{"compound": "shorted HfO2-based FeCAP (Pca21 phase, (001) orientation) with WSi2(001) electrodes terminated by silicon", "system": "8 cation planes thick, tetragonal WSi2 strained to fit the film, abrupt single-domain model, polarization counted from cubic fluorite, polarized from bottom to top, with one O moved from the film's outermost layer into the electrode at the bottom interface, one per 52 Å², neutral cell, planes counted from the interface that the polarization points away from", "method": "r2SCAN+rVV10", "remark": "not checked against measurements", "mean net Bader charge on the cations of cation layer 7 [e]": 2.65, "mean net Bader charge on the cations of cation layer 8 [e]": 2.40}
{"compound": "cubic yttrium(III) oxide", "space_group": "Ia-3, #206", "system": "Zr–Al defect pair (Zr_{Y}–Al_{Y}), charge -1, on the Y site with 6 O at 2.25 to 2.33 Å, atom: Zr with 6 O at 2.01 to 2.23 Å, part of the defect", "method": "r2SCAN ΔSCF", "remark": "such values missed their lab check, which had only other elements; less sure, as charge may have moved towards the hole", "Zr 3d binding energy minus that of zirconium substituting for yttrium in charge state +1 [eV]": -0.92, "core-hole screening contribution to the Zr 3d binding-energy shift with respect to substitutional Zr_Y with charge +1 [eV]": -0.30}
{"compound": "Mn/Rh(100), single adatom at a close-packed step", "method": "r2SCAN+rVV10", "remark": "this method missed its lab check on metal adatoms; the program warned about an electronic state; the slab's magnetism may be an artefact", "energy change on adsorbing a free atom at the step's foot (negative if bound) [eV]": -4.656}
{"compound": "chlorinated α-Al2O3(0001) surface: 5.1 terminal Cl per nm², 5.1 bridging OH per nm²", "system": "reaction O-H* + WF6 → O-WF5* + HF (first ligand exchange), 1.37 nm² cell", "method": "transition-state theory on rev-vdW-DF2//r2SCAN+rVV10", "remark": "r2SCAN+rVV10 missed its lab check on barriers; a higher saddle may lie on the way; a lower path may exist; other bonds change too", "base-10 logarithm of the forward reaction rate (s⁻¹ per vacant site) for the gaseous reactant at 1 Torr and 100 °C": -33.3, "base-10 logarithm of the forward reaction rate (s⁻¹ per vacant site) for the gaseous reactant at 1 Torr and 200 °C": -26.1, "base-10 logarithm of the forward reaction rate (s⁻¹ per vacant site) for the gaseous reactant at 1 Torr and 300 °C": -21.4, "base-10 logarithm of the forward reaction rate (s⁻¹ per vacant site) for the gaseous reactant at 1 Torr and 400 °C": -18.1}
{"compound": "interfacial N dangling bond backed by two Si and one Al, with F added, in Si3N4 on the polar faces of Al0.25Ga0.75N", "system": "1.1 Å into the amorphous Si3N4 from interface 1, the metal face, (0001), of Al0.25Ga0.75N against Si3N4", "method": "DFT-HSE06", "remark": "one site in one model; the carrier is trapped on other atoms nearby; the site was built around H, so may be tight; a lower structure may be missing; a nearby site is lower; a lower state of another sort isn't counted; not checked against measurements", "detachment energy of fluorine as a free atom, with the charge state staying at 0 [eV]": 1.74, "F BE w.r.t. isolated atom (Fermi level at Al0.25Ga0.75N VB maximum, positive = bound) [eV]": 1.74}
{"compound": "reaction TiCpCl2* → TiCl2* + (Cp)* on Si/Ti-terminated C54-TiSi2(131) (axes a < b < c)", "method": "rev-vdW-DF2", "remark": "this method puts whole depositions too far uphill", "reaction energy relative to isolated adsorbed species, without coadsorbate interactions [eV]": -0.27}
{"compound": "In2O3 in the amorphous phase", "system": "In atom (bonded to 6 O at 2.10 to 2.29 Å) (the lower in coupling of 2 such), defect-free, quenched sample 7", "method": "LAK on r2SCAN geometries", "remark": "such values missed their lab check, which had only other elements; a learned potential made the glass", "¹¹⁵In C_Q [MHz]": 91}
{"compound": "a-Ga-Zn-O (cation ratio Ga:Zn = 1:1)", "system": "O atom (bonded to 3 Ga; 2.64 Å from the defect) at an O vacancy holding one H (charge +1; as H on metal; the missing O was bonded to 2 Ga and 1 Zn; nearest metals Ga at 1.8 Å, Zn at 2.0 Å, Ga at 2.8 Å, Ga at 3.5 Å and Ga at 3.6 Å)", "method": "DFT-r2SCAN", "remark": "not checked against measurements; a learned potential made the glass; without the cell's charged background, about 0.2 eV higher per unit of positive charge; with the core hole its sign may differ", "initial-state O 1s core-level shift (CLS) from the mean O binding energy in the defect-free film [eV]": 0.86, "initial-state O 1s core-level shift (CLS) from the same atom's binding energy in the pristine structure [eV]": 0.12}
{"compound": "a-SiO2 surface with OH coverage of 4.1 nm⁻²", "system": "etch step (*O)Si(OH)3 + H2O(g) + H2O(g) → *OH + H2O(g) + Si(OH)4(g) (H2O breaking the last Si-O back bond, with a second H2O as the proton's relay; once the site has reacted with 2 H2O), at the Si that starts bonded to O at 1.62, O at 1.63, O at 1.63 and O at 1.63 Å, whose 1.63 Å bond breaks, 1.45 nm² cell", "method": "transition-state theory on HSE06-D3(BJ)//r2SCAN+rVV10 with a CCSD(T) cluster correction", "remark": "r2SCAN+rVV10 missed its lab check on barriers; one patch of a glass that a learned potential made; one site of one small amorphous model; the products lie above the transition state; the saddle may be that of another motion; the surface is metastable, as it has a lower form", "common logarithm of the rate coefficient in s⁻¹ for crossing the barrier from the adsorbed state at 25 °C": -19.6, "common logarithm of the rate coefficient in s⁻¹ for crossing the barrier from the adsorbed state at 250 °C": -6.3, "common logarithm of the rate coefficient in s⁻¹ for crossing the barrier from the adsorbed state at 600 °C": 0.7}
{"compound": "model 2 of the GeO2/Ge(001) interface", "system": "O atom (bonded to 2 Ge at 1.73 to 1.78 Å with an angle of 125°; 3.7 Å from the defect's centre; 1.7 Å into the amorphous GeO2 from the interface) at a Ge dangling bond (backed by three Ge) (charge -1; 0.3 Å into the amorphous GeO2 from the interface) in a stack", "method": "HSE06 ΔSCF", "remark": "atoms' shifts narrowly missed their lab check; one small model of the interface", "XPS binding-energy shift of O 1s from the same atom's defect-free value [eV]": -0.61}
{"compound": "GeSe glass", "system": "reaction Ge-Ge + H2O → Ge-OH + H-Ge of one molecule with one Ge-Ge bond, mean over 3 typical bonds", "method": "PBE0-D3(BJ) on r2SCAN+rVV10 geometries", "remark": "barely checked against measurements; a learned potential made the glass; probably about 0.2 eV too low, to judge by coupled cluster on molecules; many such bonds gave no path; at some sites the attacked bond doesn't fully break; at some sites it includes a lasting rearrangement of the glass", "E_TS (vs. free gas + empty glass) [eV]": 1.86}
{"compound": "a parallel bilayer of GaSe-type InS on ZrSe2 midway between AbC AbbA and AbC BccB stacking", "system": "sites lettered from the bottom, anions in capitals, strained to a common lattice", "method": "optB86b-vdW", "remark": "not checked against measurements", "electrostatic potential of the top vacuum region relative to the bottom one [mV]": -10.7}
{"compound": "trigonal trisilicon tetranitride", "space_group": "P31c, #159", "system": "α-Si3N4-type structure, in shear on (0001) along [-12-10], other stresses relaxed", "method": "DFT-r2SCAN", "remark": "this method missed its lab check; the indices depend on the axes' setting, which may be turned 180° about c from the usual one; the crystal gives way abruptly", "τ_ideal (true shear stress, first peak) [GPa]": 36.4}
{"compound": "pristine copper (111) substrate", "system": "N atom (in a molecule with no bond to the surface; bonded to H and 2 C) of intact adsorbed pyrrole, coverage 1.14 per nm²", "method": "r2SCAN on r2SCAN+rVV10 geometries", "remark": "a charge-transfer final state, so the main line may lie higher", "Q_Bader of N (final state, incl. core-hole charge) [e]": -1.31, "adsorbate's uptake of Bader electrons in response to core ionisation (overstates the charge transfer)": 0.55}
{"compound": "zinc-blende gallium monophosphide", "system": "H interstitial defect, net spin 1 μB at charge 0 and 0 μB at charge -1, in a metastable form at charge 0", "method": "DFT-HSE06", "remark": "one charge is never the lowest (negative U); such energies were too low in their lab check", "classical (Franck-Condon) emission energy for radiative electron capture at charge 0 [eV]": 1.11, "vertical photoionization energy for electron emission from charge state -1 [eV]": 2.05, "vertical optical emission energy, defect to valence band, charge -1 before capture [eV]": 0.21, "vertical photoionization energy for hole emission from charge state 0 [eV]": 1.15}
{"compound": "XeF2 on clean MgO(100)", "system": "coverage 0.71 per nm², intact", "method": "r2SCAN+rVV10", "remark": "at best metastable, as a reacted form is lower in r2SCAN+rVV10", "shortest F-Mg bond length between adsorbate and surface [Å]": 2.13, "largest Xe-F bond length change upon adsorption [Å]": 0.048}